Computed values

Within GGA-PBEsol, MgTiNi in P4/nmm, tetragonal is found to have a bulk elastic modulus of 80 GPa.

A (10-10)-oriented surface of YNiIn in P-62m, hexagonal (slab thickness = 6.4 Å) was studied in WC (remark: doubtful), where its density of states within about 0.2 eV of the Fermi energy equals 1.001 states/eV per atom.